Computed values

Compound  Symmetry  System  Method  Result
Ga2SiTe  I-42d  -  an independent-particle absorption spectrum (r2SCAN+rVV10, shifted to HSE06's gap)  calculated height of the onset of absorption above the band gap 0.49 eV; birefringence at 589 nm 0.018; refractive index at 589 nm 4.21
TiMo7  P4/mmm  -  r2SCAN meta-GGA  resistivity at 300 K of a square wire 8 nm wide in r2SCAN 16.6 μΩ cm
Li2SiS3  Cc  (021) surface  r2SCAN+rVV10  surface energy 0.6 J/m2
chalcopyrite Ga2SbAs  -  -  r2SCAN+rVV10, harmonic  lowest phonon among the waves that double the cell (negative if imaginary) by r2SCAN 52 cm⁻¹; highest phonon at Γ without the LO shift by r2SCAN 258 cm⁻¹; lowest optical phonon at Γ (negative if imaginary) by r2SCAN 66 cm⁻¹; mean phonon frequency by r2SCAN 164 cm⁻¹; zero-point energy by r2SCAN 30.5 meV per atom; ratio of the lowest phonon gap's upper edge to its lower (1 if there is no gap) by r2SCAN 1.03